Calculated properties

formula  symmetry  system  functional  result  experiment
SnZrS2Se2  P3m1  -  PBE+D3(BJ)  crystal density 5.221 g/cm3; avg. NN distance r$_{NN}$ 2.645 angstrom; a 3.637 angstrom; unit-cell parameter c 11.99 angstrom; Zr-site bond length averaged over the 6 nearest neighbours 2.645 angstrom  -
TaWC$_{2}$  P4/mmm, No. 123  -  DFT-PBE  crystal density 14.89 g/cm3; avg. NN distance r$_{NN}$ 2.208 angstrom; a 3.133 angstrom; unit-cell parameter c 4.416 angstrom; W-site bond length averaged over the 6 nearest neighbours 2.213 angstrom  -
ReTe$_{2}$  R3m, No. 160  -  rev-vdW-DF2  crystal density 9.392 g/cm3; avg. NN distance r$_{NN}$ 2.702 angstrom; a 3.699 angstrom; unit-cell parameter c 19.75 angstrom; Re-site bond length averaged over the 6 nearest neighbours 2.702 angstrom  ReTe2 (orthorhombic, Pbca): density = 9.712 g/cm³ (calculated from lattice constants)
spinel Lu$_{2}$MnS$_{4}$  -  +1.5% uniaxial strain along [110]  DFT-PBEsol  crystal density 5.678 g/cm3; avg. NN distance r$_{NN}$ 2.470 angstrom; smallest first-neighbour distance of sulfur 2.396 angstrom; longest S–X distance (X = first-shell neighbor) 2.656 angstrom; mean transverse strain ε$_{trans}$ -0.505 %  unstrained Lu2MnS4 (spinel, Fd-3m): density = 5.44 g/cm³